crystal  system  theory  remark  binding energy to the surface (negative if bound) [eV]
SiCl4 adsorbed on fluorinated monoclinic ZrO2(001), with 7.5 bridging F per nm²  coverage 0.93 per nm², intact  ωB97M-V//r²SCAN+rVV10  not checked against measurements; at best metastable, as a reacted form is lower in r2SCAN+rVV10  -0.59